Computed values

Task: estimate the BEEF-vdW result for a Li atom occupying a Cu lattice site (Li$_{\mathrm{Cu}}$) (site 3 of 3) in TiCu$_3$Zn$_4$ (space group P4/mmm, #123) (1 out of 12).
Answer: DOS within ~0.4 eV of E$_F$ 0.497 states/eV per atom